At the r2SCAN+rVV10 level, SrAuSb (P-6m2) shows a mean interband ε2 from 800 to 2500 nm of 7.6.
According to r2SCAN+rVV10, La₃SnSb (Cmmm, orthorhombic) has a mean interband ε2 from 800 to 2500 nm of 25.
According to r2SCAN meta-GGA, Sc₃ZnC (Imma, orthorhombic) has a mean interband ε2 from 800 to 2500 nm of 16.
According to r2SCAN meta-GGA, Na₃AuGe₄ (Pmmn, orthorhombic) has a mean interband ε2 from 800 to 2500 nm of 18.
According to r2SCAN meta-GGA, Ti3Mn2Pt (P4/mmm) has a mean interband ε2 from 800 to 2500 nm of 39.
According to r2SCAN+rVV10, Sr₂Au₄GeSb₃ (P4̄m2, tetragonal) has a mean interband ε2 from 800 to 2500 nm of 24.
At the r2SCAN meta-GGA level, Sc₃Ni₂PdSn₃ (P6̄2m, hexagonal) shows a mean interband ε2 from 800 to 2500 nm of 23.
At the r2SCAN meta-GGA level, Pt₂ZrGa (Cmcm, orthorhombic) shows a mean interband ε2 from 800 to 2500 nm of 17.
According to r2SCAN meta-GGA, YScPt2 (Amm2) has a mean interband ε2 from 800 to 2500 nm of 26.
According to r2SCAN meta-GGA, Y₂NiPtSi₄ (Amm2, orthorhombic) has a mean interband ε2 from 800 to 2500 nm of 29.
According to r2SCAN meta-GGA, Sc₂CoNiAl (Imm2, orthorhombic) has a mean interband ε2 from 800 to 2500 nm of 28.
According to r2SCAN meta-GGA, Pt₂VGa (P4/mmm, tetragonal) has a mean interband ε2 from 800 to 2500 nm of 38.
According to r2SCAN meta-GGA, Ca2PdPtSn4 (Amm2) has a mean interband ε2 from 800 to 2500 nm of 22.
According to r2SCAN meta-GGA, SrLa₂Zn₉ (R3̄m, rhombohedral) has a mean interband ε2 from 800 to 2500 nm of 52.
At the r2SCAN meta-GGA level, Ba₂RhPtGa₆ (R3̄m, rhombohedral) shows a mean interband ε2 from 800 to 2500 nm of 34.
At the r2SCAN meta-GGA level, Y₂Fe₅C₄ (Fmmm, orthorhombic) shows a mean interband ε2 from 800 to 2500 nm of 27.
According to r2SCAN meta-GGA, NbIr (Pmma, orthorhombic) has a mean interband ε2 from 800 to 2500 nm of 52.
At the r2SCAN meta-GGA level, SrY₂Ag₂Al₇ (R3̄m, rhombohedral) shows a mean interband ε2 from 800 to 2500 nm of 30.
At the r2SCAN+rVV10 level, YbZn₂Sb₂ (P3̄m1, trigonal) shows a mean interband ε2 from 800 to 2500 nm of 7.7.
According to r2SCAN meta-GGA, Y₂Pd₄Au₃ (C2/m, monoclinic) has a mean interband ε2 from 800 to 2500 nm of 33.
According to r2SCAN meta-GGA, La₄RhPt₃ (Pmm2, orthorhombic) has a mean interband ε2 from 800 to 2500 nm of 18.
According to r2SCAN meta-GGA, Y2MgPt3Ge4 (P-4m2) has a mean interband ε2 from 800 to 2500 nm of 29.
According to r2SCAN meta-GGA, YScMo₂C₃ (Cm, monoclinic) has a mean interband ε2 from 800 to 2500 nm of 28.
According to r2SCAN meta-GGA, Ti₂ZnC (R3̄m, rhombohedral) has a mean interband ε2 from 800 to 2500 nm of 31.